compound & space group & system & method & work function [eV] \\
\hline
PdNi$_{4}$Cu$_{4}$ & I4/mmm, No. 139 & (100) surface, 7.6 Å thick layer & DFT-r2SCAN & 4.41 \\
TiCo$_{2}$Al$_{2}$ & I4mm, No. 107 & (110) surface, 11.9 Å thick layer & DFT-PBEsol & 4.54 \\
NbAu$_{4}$ & I4/mmm, No. 139 & (101) surface, 8.6 Å thick layer & SOGGA & 4.80 \\
Y$_{2}$Ga$_{2}$Se & R$\bar{3}$m, No. 166 & (11$\bar{2}$0) surface, 6.1 Å thick layer & DFT-HSE06 & 3.73 \\